First-principles data

According to GGA-PBEsol, CsNaGeCl6 (F-43m) has an incompressibility of 16 GPa. According to GGA-PBEsol, ZnCd2SeTe2 (Imm2) (+3% biaxial strain in the (100) plane) has a volume per atom of 31.1 Å³/atom.